Computed values

MACE-MPA-0 (machine-learned potential) run on Cs4RbCuO2S in P4/mmm finished: shear modulus (Hill average) = 7.95 GPa, Young's modulus (Hill average) = 21.28 GPa, elastic constant C11 = 40.21 GPa, elastic constant C12 = 11.31 GPa, elastic constant C13 = 11.57 GPa, elastic constant C33 = 48.47 GPa
r²SCAN run on As3 Cs2 Mg4 Na2 P1 in I4mm, 4 GPa finished: lowest optical phonon at the zone centre (negative if imaginary) = 62.31 cm⁻¹, mean electronic relative permittivity = 6.286, long-wavelength refractive index (mean over directions) = 2.507